Calculated properties

compound; system; method; remark; passivation reaction energy (negative if exothermic) exchanging atoms with O2 molecules and N2 molecules (Fermi level at mid-gap of GaN) [eV]
N dangling bond (backed by three Ga) with O in place of the N near the interface of SiO2 on the polar faces of GaN; SiO₂/GaN interface 2, nitrogen-polar (0001̄) orientation of the GaN, 1.1 Å into the GaN; HISS; "one site in one model; not checked against measurements"; -4.46